DFT results

## hydroxylated α-phase Al2O3(0001) at 15.3 bridging OH per nm², reaction O-H* + Si(NCO)4 → O-Si(NCO)3* + HNCO (first ligand exchange), slab area 1.37 nm² per cell
HSE06-D3(BJ)//r2SCAN+rVV10 results
remark: r2SCAN+rVV10 missed its lab check on barriers
activation energy from the adsorbed state: 0.77 eV
transition state energy E_TS referenced to the non-interacting reactants: -0.27 eV
reverse activation barrier E_a,r with respect to the adsorbed products: 1.16 eV
overall ΔE‡ including the desorption step (greatest rise from any state to any that follows it): 0.77 eV

## amorphous In-Ga-Zn oxide (In:Ga:Zn = 10:1:1), O atom (neighbours In at 2.09 Å (which has 4 O), In at 2.11 Å (6 O), In at 2.14 Å (5 O); 2.74 Å from the defect) at interstitial H (charge -1; as H on metal; nearest metals In at 1.7 Å, In at 2.0 Å, In at 3.1 Å, In at 3.5 Å and Ga at 3.7 Å)
HSE06 on r2SCAN geometries results
remark: such values missed their lab check; a learned potential made the glass; usually not the lowest form at this charge
oxygen-17 quadrupolar coupling C_Q: 3.91 MHz
electric-field-gradient (EFG) asymmetry η: 0.48